Computed values

According to optB86b-vdW, 2L α-In₂Se₃ (tetrahedral sides inward, AcBbA/BcCaB → AcBbA/CaAbC sliding) (anion positions in capital letters, lowest atomic plane first) (remark: the same calculation in r2SCAN+rVV10 missed its lab check; a layer's own planes slip at some shifts, so it may keep its form only by symmetry; sensitive to the choice of valence shells) has a shear soliton width (Frenkel-Kontorova model) of 3.42 nm.